Computed values

At the vdW-DF-cx level, Fe6PtCu (P4/mmm, no. 123) (cell parameters taken from Fe6PtAu) shows a magnetic moment of 2.02 μ_B/atom.

At the DFT (PBEsol) level, B2 CoAl (Pm-3m) (on the lattice of CoFe) shows a density of states N(E) averaged over approximately EF ± 0.2 eV of 0.382 states/eV per atom, an average Fermi velocity of 3.066 10⁵ m/s, a G_Hill of 136.0 GPa, an isotropic Young's modulus in the Voigt–Reuss–Hill (VRH) scheme of 337.6 GPa, a C11 of 353.2 GPa and a C12 of 150.1 GPa. Experiment gives unstrained CoAl (B2, Pm-3m) a Young's modulus of 300 GPa (250 K).

According to r2SCAN+rVV10, ReSTe (R3m, no. 160) has a density of states N(E) averaged over approximately EF ± 0.2 eV of 0.752 states/eV per atom and an average Fermi velocity of 3.112 10⁵ m/s.

At the DFT (PBEsol) level, MgGeNP (P3m1, no. 156) (remark: without LO-TO splitting) shows a highest Γ-point phonon frequency of 703 1/cm.

At the DFT (PBE) level, Ga3NPAs (P3m1, no. 156) (cell parameters taken from Al3NPAs) shows an average nearest-neighbor distance of 2.175 Å and a mean first-shell distance at the Ga site of 2.245 Å.

According to DFT (PBEsol), Mg3SSeTe (Imm2, no. 44) has a cell volume per atom of 27.0 Å^3/atom.

According to DFT (PBEsol), a two-dimensional crystal of SnSeTe has a lowest q = 0 optical phonon frequency ν_opt (minus sign if imaginary) of 80.06 1/cm.

According to DFT (PBEsol), K4ScTaCl12 (R-3m, no. 166) has a mass per unit volume of 2.696 g cm⁻³, an average nearest-neighbor distance of 2.570 Å, a unit-cell parameter a of 7.008 Å, a c lattice constant of 35.09 Å and an average of the 6 shortest interatomic distances from the Sc site of 2.467 Å.

At the WC level, hexagonal vanadium diboride (remark: without LO-TO splitting) shows a highest Γ-point phonon frequency of 932 1/cm.

According to DFT-LDA, nickel arsenide (P63/mmc, no. 194) (cell parameters taken from MnAs) has a density of states N(E) averaged over approximately EF ± 0.2 eV of 0.600 states/eV per atom, an average Fermi velocity of 5.491 10⁵ m/s and a maximum local spin moment of 0.000 μB.

At the AM05 level, MgSc2C2 (P-6m2, no. 187) ((0001) biaxial strain, ε = -0.5%) shows a lowest q = 0 optical phonon frequency ν_opt (minus sign if imaginary) of 109.6 1/cm.

At the r2SCAN meta-GGA level, PbVCSn (Pmm2, no. 25) (at 10 GPa) shows a density of states N(E) averaged over approximately EF ± 0.2 eV of 0.508 states/eV per atom.

At the DFT (PBEsol) level, NbCrSe2 (P-6m2) (-1% biaxial strain in the (10-10) plane) (remark: not the ground state) shows a cell volume per atom of 20.0 Å^3/atom.

At the PET-OMAD-S (machine-learned potential) level, TiNbCN (P4/mmm, no. 123) shows a heat of formation of -1.18 eV per atom.

According to r2SCAN+rVV10, BiTaS2Se2 (P3m1, no. 156) has a density of states N(E) averaged over approximately EF ± 0.2 eV of 0.676 states/eV per atom.

At the AM05 level, wurtzite aluminum nitride (P63mc, no. 186) (+0.75% [0001]/[1-100] shear strain) shows a computed minimum direct band gap of 4.232 eV. Measurements on unstrained AlN (2H, P63mc) find a band gap of 6.2 eV (direct).

According to PBE+D3(BJ), Mo4S7Se (P3m1) (-1% biaxial strain in the (0001) plane) has a computed minimum direct band gap of 1.358 eV.

According to PET-OMat-S (machine-learned potential), GePbCSn (P3m1, no. 156) has a lowest q = 0 optical phonon frequency ν_opt (minus sign if imaginary) of 12.97 1/cm.

At the PBE+U level, AgFe2Al3O8 (R3m, no. 160) shows a magnetic moment of 0.00 μ_B/atom.

At the SevenNet-l3i5 (machine-learned potential) level, YTiO3 (R3c) shows a C44 of 50.49 GPa.

At the LAK level, AuAgIn6 (R-3m, no. 166) shows a density of states N(E) averaged over approximately EF ± 0.2 eV of 0.406 states/eV per atom.

At the DFT (PBEsol) level, ScAlN2 (Cm, no. 8) shows a harmonic average of the effective mass of holes over crystal directions of 1.129 m_e.

According to DFT (PBEsol), TaWMoP3 (Cm, no. 8) has a cell volume per atom of 14.6 Å^3/atom.

According to DFT-LDA, TiGe (Fm-3m, no. 225) has a cell volume per atom of 16.3 Å^3/atom.